| Compound | Symmetry | Theory | Fermi-level DOS projected onto Rh 4d orbitals (per eV per Rh atom) | Fermi-level DOS projected onto Si 3p orbitals (per eV per Si atom) |
|---|---|---|---|---|
| RhSi | Pnma | r2SCAN meta-GGA | 0.37 | 0.11 |